First-principles data

According to DFT (r2SCAN), Eu on GaN(10-10) has an areal energy density of the interface of -0.37 J m⁻².
At the r2SCAN with hybrid band edges level, amorphous Ga0.5Si0.5O1.07N0.46 on monolayer MoS2 (remark: a learned potential made the glass; this method failed its lab check) shows a conduction band offset (CBO, Ga0.5Si0.5O1.07N0.46 minus MoS2) of 1.53 eV and a valence band offset (VBO, barrier for holes from MoS2 into Ga0.5Si0.5O1.07N0.46) of 1.676 eV.
According to hybrid DFT (HSE06), F-43m InAs(100) on F-43m ZnTe(100), fit 2 has a valence band offset Ev(InAs) − Ev(ZnTe) of -0.18 eV.
At the r2SCAN+rVV10 level, Ag(001) on top of B-ended TaB2(0001) shows a reversible work per unit area to separate the interface into two free surfaces of 2.24 J m⁻², a work of adhesion (limited to the metal's work of cohesion) of 2.24 J m⁻², an equilibrium contact angle of 43 degrees and an interface spacing of 2.20 Å.